DFT results

Task: estimate the MS-PBEl result for orthorhombic Cu₂CdPbSe₂Te₂ (space group Fmm2, #42) (at 2 gigapascals).
Answer: calculated Eg 0.0 eV

Q: What does DD-r2SCANH+SOC give for CdS (space group P42/mnm) (-2.4% uniaxial strain along [110])?
A: The calculated Eg is 2.8 eV.
Experimentally, unstrained CdS (hexagonal (greenockite)) has a band gap of 2.42 eV (direct).

Q: What does HSE06 give for cubic boron nitride?
A: The calculated Eg is 5.9 eV.
Experiment gives it a band gap of 6.4 eV (zincblende, 300 K, indirect).

Task: estimate the LDA result for rhombohedral NaBi₂TaO₆ (space group R3, #146) ((10-10) plane strained biaxially by +1.5%).
Answer: calculated Eg 3.0 eV

Task: estimate the PBEsol result for Nb4InB2P (space group P-6m2).
Answer: calculated Eg 0.0 eV

Q: What does r2SCAN+D4 give for Ga4BAs5 (space group R3m) (-1% uniaxial strain along [11-20])?
A: The calculated Eg is 0.2 eV.

Task: estimate the HSE06 result for tetragonal VAu (space group P4/mmm, #123).
Answer: calculated Eg 0.0 eV

Q: What does HSE06 give for CaLaMg4 (space group Imm2) (on the lattice of CaLaIn4)?
A: The calculated Eg is 0.0 eV.

Q: What does r2SCAN give for orthorhombic Ga₂AlNP₂ (space group Imm2, #44) (at 8 gigapascals)?
A: The calculated Eg is 0.8 eV.

Q: What does M06-2X give for tetragonal ordered Ga₀.₈Al₀.₂P (space group I-4, #82) (in the Ga₄AlAs₅ lattice)?
A: The calculated Eg is 4.4 eV.

Task: estimate the r2SCANh result for wurtzite-derived Mg₂SbN₃ (-1.6% [001] uniaxial strain).
Answer: calculated Eg 2.6 eV

Q: What does PBEsol+D3(BJ)-ATM give for ScInS2 (space group P63/mmc)?
A: The calculated Eg is 0.2 eV.

Task: estimate the HSE06 result for trigonal Sc₂AuCuGe₂ (space group P3m1, #156).
Answer: calculated Eg 0.0 eV

Task: estimate the LDA result for Cd5Al3 (space group P4/mmm) (on the lattice of Ag5Al3).
Answer: calculated Eg 0.0 eV

Q: What does r2SCAN give for monoclinic ordered InSe₀.₂₅S₀.₇₅ (space group Cm, #8) ((100) plane strained biaxially by +1%)?
A: The calculated Eg is 0.9 eV.

Task: estimate the B3LYP result for trigonal Ba₃S₂Se (space group P-3m1, #164).
Answer: calculated Eg 3.4 eV

Task: estimate the AM05 result for CdMg4SeTe4 (space group I4/mmm) (at 4 GPa).
Answer: calculated Eg 0.2 eV

Task: estimate the r2SCAN50 result for alpha-strontium metasilicate (space group C2/c, #15) (under biaxial strain of +1.6% in the (100) plane, other dimensions fixed).
Answer: calculated Eg 9.5 eV

Task: estimate the r2SCAN result for hexagonal NiSn (space group P6₃/mmc, #194) (+0.75% [0001] uniaxial strain).
Answer: calculated Eg 0.0 eV

Task: estimate the HSE06 result for tetragonal AgInGa₄S₄Se₄ (space group P-42m, #111).
Answer: calculated Eg 1.3 eV

Q: What does r2SCAN give for monoclinic barium platinate (space group C2/m, #12)?
A: The calculated Eg is 2.2 eV.

Task: estimate the rVV10 result for Hf3SSe2Te3 (space group P3m1).
Answer: calculated Eg 0.0 eV

Task: estimate the GLLB-SC result for cubic NaYOsH₆ (space group F-43m, #216).
Answer: calculated Eg 4.9 eV

Task: estimate the r2SCAN result for monoclinic YScGe₂O₇ (space group C2, #5) ((001) plane strained biaxially by -1.6%).
Answer: calculated Eg 4.9 eV

Q: What does HSE06 give for Mn3Si (space group Fm-3m) (-3.6% uniaxial strain along [001], other dimensions held)?
A: The calculated Eg is 0.0 eV.
Experimentally, unstrained Mn3Si (Fm-3m) has a band gap of 0 eV (metallic, no gap).

Task: estimate the r2SCAN+D3(BJ)-ATM+SOC result for orthorhombic YRhC₂ (space group Amm2, #38).
Answer: calculated Eg 0.0 eV

Task: estimate the HSE06 result for rhombohedral ordered GaP₀.₂₅As₀.₂₅Sb₀.₅ (space group R3m, #160) (at 4.5 gigapascals) (remark: doubtful).
Answer: calculated Eg 0.3 eV

Task: estimate the AM05 result for rhombohedral Pd₂CuSn₄ (space group R-3m, #166).
Answer: calculated Eg 0.0 eV

Task: estimate the HSE03+SOC result for V2Se (space group P4/nmm).
Answer: calculated Eg 0.0 eV

Q: What does PBEsol give for RuCoNiAl3 (space group P4mm) (-1% biaxial strain in the (110) plane)?
A: The calculated Eg is 0.0 eV.

Q: What does PBEsol give for delafossite LaCuO₂ ((0001) plane strained biaxially by +1.2%)?
A: The calculated Eg is 2.3 eV.

Q: What does DD-RSH-CAM give for Tl2BaCd2O4 (space group C2/m)?
A: The calculated Eg is 2.4 eV.